Computed values

Formula & Case & Theory & Remark & Result \\
\hline
reaction Ru(PhEt)(chd)* → Ru(cyclo[C(CHCH3)CHCHCHCHCH])(chd)* + H* on Ru(0001) precovered with 10.1 H per nm² & 1.59 nm² cell, PhEt: ethylbenzene, chd: 1,3-cyclohexadiene & harmonic transition-state theory on r2SCAN+rVV10//rev-vdW-DF2 & the same calculation in rev-vdW-DF2 missed its lab check on clean surfaces' barriers; the search may have missed a lower arrangement of the layer; may be too fast, as any rise to the separated fragments isn't counted & 200 °C forward rate constant, log10(k/s⁻¹) 10.7; 300 °C forward rate constant, log10(k/s⁻¹) 11.1; 400 °C forward rate constant, log10(k/s⁻¹) 11.4 \\
rutile TiO₂ with 1 Ti replaced by Ge in a supercell of 8 formula units & unstressed C2/m structure & HSE06 on r2SCAN+rVV10 geometries & not checked against measurements & calculated bandgap 3.46 eV \\